Simulation summary

compound  space group  case  method  result
Ca$_{2}$PbSnO$_{6}$  -  film with its surfaces parallel to the (010) planes, ca. 12 Å thick, in the ordered crystal's own setting  DFT (PBEsol)  lattice constant a 5.581 Å; lattice constant b 9.771 Å; mean distance to the nearest neighbour 2.101 Å; height between the outermost atoms 10.82 Å
YCuO$_{2}$  C2/m  -  hybrid DFT (HSE06)  lattice constant a 3.522 Å; lattice constant c 17.12 Å; density 4.997 g/cm³; mean distance to the nearest neighbour 1.938 Å; mean distance from Y to its 6 nearest neighbours 2.278 Å